Calculated properties

dissociative electron capture by gaseous GeOI2 to give GeOI⁻ and atomic iodine | r²SCAN-D4//ωB97X-D3(BJ) (remark: not checked against measurements) | thermochemical threshold at 0 K -1.34 eV
the gas-phase dissociative electron attachment e⁻ + Mo(NtBu)2(NH2) → Mo(NtBu)(NH2) + NtBu⁻ | ωB97M-V//ωB97X-D3(BJ) (remark: not checked against measurements) | thermochemical threshold at 0 K 4.37 eV
H⁺ fragment ion production via e⁻ + AlH3(OH2) → AlH2(OH2) + H⁺ + 2e⁻ in the gas phase | CCSD(T)//ωB97X-D3(BJ) (remark: not checked against measurements) | thermochemical threshold at 0 K 17.33 eV
gas-phase dissociative ionization e⁻ + ZrCpBr2 → ZrCpBr⁺ + Br + 2 e⁻ | B2GP-PLYP-D3(BJ)//ωB97X-D3(BJ) (remark: not checked against measurements) | thermochemical threshold at 0 K 10.88 eV
gas-phase dissociative ionization e⁻ + Zn(CH2Ph)Cl → ZnCl⁺ + CH2Ph + 2 e⁻ | ωB97M-V//ωB97X-D3(BJ) (remark: not checked against measurements) | thermochemical threshold at 0 K 11.52 eV
gas-phase dissociative attachment (e + CuCl(NH3) → NH3 + CuCl⁻) | r²SCAN-D4//ωB97X-D3(BJ) (remark: not checked against measurements) | thermochemical threshold at 0 K 0.40 eV
gas-phase dissociative ionization e⁻ + GeH(OMe)2 → Ge(OMe)2 + H⁺ + 2 e⁻ | r²SCAN-D4//ωB97X-D3(BJ) (remark: not checked against measurements) | thermochemical threshold at 0 K 14.82 eV
gas-phase dissociative electron attachment e⁻ + MoPhCl5 → MoCl5⁻ + Ph | B2GP-PLYP-D3(BJ)//ωB97X-D3(BJ) (remark: not checked against measurements) | thermochemical threshold at 0 K -2.80 eV